Calculated properties

1. OH-terminated m-HfO2(001) (7.6 bridging OH nm⁻²), F atom (bonded to N; one of 3 alike) of intact adsorbed NF3, θ = 0.95 nm⁻²: HSE06 ΔSCF on r2SCAN+rVV10 geometries (remark: not checked against measurements; at best metastable, as a reacted form is lower; less sure, as electrons probably drifted into a level that the hole pulls down) core-level F 1s binding-energy shift (relative to F bonded to N in gaseous NF3) -1.03 eV